single H2 molecule on freestanding graphene with a pore formed by removing one six-carbon ring and capping each of the 6 edge atoms with one H | transition-state theory on HSE06-D3(BJ) on r2SCAN+rVV10 geometries (remark: not checked against measurements; rough, by a factor of ten or more; no tunnelling) | log10 of the through-sheet barrier-crossing rate (s⁻¹ per pore, from the gas phase at 1 bar, 25 °C) -4.2 | log10 of the through-sheet barrier-crossing rate (s⁻¹ per pore, from the gas phase at 1 bar, 400 °C) 2.0